Computed values

| Crystal | Symmetry | Method | Result |
|---|---|---|---|
| sulvanite Cu3VS4 | P-43m | HSE06 with spin–orbit coupling | intrinsic charge-carrier density (n_i, 900 K) 1.8e+15 per cm³ |
| BaYCuSeS2 | Cmcm | r2SCAN with spin–orbit coupling | intrinsic charge-carrier density (n_i, 600 K) 1.7e+14 per cm³ |
| Sr2CaBN3 | P4/mmm | r2SCAN with spin–orbit coupling | intrinsic charge-carrier density (n_i, 600 K) 4.4e+14 per cm³ |
| 2H ε-gallium selenide | - | r2SCAN with spin–orbit coupling | intrinsic charge-carrier density (n_i, 600 K) 3.6e+13 per cm³ |